DFT results

Calculations on the (101) surface of Zr2TiGa2 (space group P4/mbm) (9.9 Å film) with DFT (PBEsol) yield a mean distance to the closest neighbouring atom of 2.653 Å, a distance between the top and bottom atomic planes of the slab of 8.796 Å and a min. internuclear distance of 2.511 Å.